[r2SCAN+rVV10] CoMn₃Sb₅ (space group P6₃/mmc, No. 194): net spin moment = 1.39 Bohr magnetons per atom
[DFT-r2SCAN] N₆Ta₃Y (space group P6₃/m, No. 176): net spin moment = 0.00 Bohr magnetons per atom
[HSEsol] double perovskite Cl₆Cs₂InNa: net spin moment = 0.00 Bohr magnetons per atom
[DFT-r2SCAN] CrFeHKO₉V₂ (space group P2₁/m, No. 11) (remark: the magnetic order is undecided): net spin moment = 0.13 Bohr magnetons per atom
[r2SCAN+rVV10] ZnSbCl7 (space group C2/m): net spin moment = 0.00 Bohr magnetons per atom
[r2SCAN+rVV10] CoNi₂P (space group P4/nmm, No. 129): net spin moment = 0.00 Bohr magnetons per atom
[r2SCANh] KNaNdO₅Ta (space group P4/nmm, No. 129) (remark: 4f moments left out): net spin moment = 0.00 Bohr magnetons per atom
[DFT-r2SCAN] CoMnN₂Sr (space group P1, No. 1): net spin moment = 0.34 Bohr magnetons per atom
[r2SCAN+rVV10] AlSnAsO4 (space group P1): net spin moment = 0.00 Bohr magnetons per atom
[DFT-r2SCAN] TcMn6Os (space group Amm2): net spin moment = 0.81 Bohr magnetons per atom
[DFT-r2SCAN] GaMn₂Si (space group P2₁, No. 4): net spin moment = 0.00 Bohr magnetons per atom
[r2SCAN+rVV10] TaNb2Se5 (space group C2221) (remark: the magnetic order is undecided): net spin moment = 0.08 Bohr magnetons per atom
[DFT-r2SCAN] FeGaPt (space group P6₃/mmc, No. 194): net spin moment = 1.04 Bohr magnetons per atom
[DFT-r2SCAN] Pd₅Se₈ (space group F4̄3m, No. 216): net spin moment = 0.00 Bohr magnetons per atom
[DFT-r2SCAN] AlBa₂MnN₃ (space group P1, No. 1): net spin moment = 0.07 Bohr magnetons per atom
[r2SCAN+rVV10] LiAlHO (space group P3): net spin moment = 0.00 Bohr magnetons per atom
[DFT-r2SCAN] Al₃C₃Fe (space group R3m, No. 160): net spin moment = 0.00 Bohr magnetons per atom
[r2SCAN+U] Nb2VO5 (space group P-1): net spin moment = 0.00 Bohr magnetons per atom
[DFT-r2SCAN] B₂Ga₃Nb (space group C2, No. 5): net spin moment = 0.00 Bohr magnetons per atom
[DFT-r2SCAN] Al₂C (space group P2₁/c, No. 14): net spin moment = 0.00 Bohr magnetons per atom
[r2SCAN+rVV10] As₂Ge₃Se₃ (space group R3m, No. 160): net spin moment = 0.00 Bohr magnetons per atom
[DFT-r2SCAN] Al₃CoFe (space group C2/m, No. 12): net spin moment = 0.03 Bohr magnetons per atom
[DFT-r2SCAN] lautite (CuAsS) (space group Pnma): net spin moment = 0.00 Bohr magnetons per atom
[DFT-r2SCAN] KAlTe2 (space group I-42d): net spin moment = 0.00 Bohr magnetons per atom